Computed values

With TASK, we obtain for a Si vacancy near the interface of SiO2 on Si0.75Ge0.25(110) strained to Si (4.7 Å into the Si0.75Ge0.25 from interface 1, at a site bonded to 1 Ge + 3 Si) (remark: one site in one model; the same calculation in HSE06 missed its lab check) a trap energy E_T − E_V for the 0/-1 transition, with respect to the Si0.75Ge0.25 valence band of 0.48 eV and a trap energy E_T − E_V for the -1/-2 transition, with respect to the Si0.75Ge0.25 valence band of 0.74 eV.